At the r2SCAN with HSE06 band edges level, Si-site B in SrCaSi (Pnma, orthorhombic) (in the growth environment that most promotes this defect) (remark: further charges may be stable) shows a defect formation energy E^f for a mid-gap Fermi level of 2.06 eV.
At the HSE06 level, a (001) slab of CuRhSnS4 (Imma, orthorhombic) (Cu termination above Rh2S4, from the bulk band edges) shows an E_vac − E_VBM of 6.0 eV.
According to r2SCAN+rVV10, a (001) slab of beryllium phosphinate (P41212, tetragonal) (H termination above P) has a change in distance of the outermost H atoms from the slab midplane on relaxation of -0.02 Å.
At the r2SCAN+rVV10 level, a neutral Sb vacancy in In4Sb3As (P-43m) (Sb-rich) shows a formation energy without structural relaxation of 3.24 eV.